Computed values

With r²SCAN, we obtain for (111) cleavage through a layer of substitutional As on Ir sites in iridium [Fm-3m, No. 225] (3.91 As per nm² or 1 per 4 primitive cells of the plane, neutral cell, cut between atomic planes 2.22 Å apart, with As on the relaxed surface after cleaving) a WF (of the face with As) of 5.1 eV.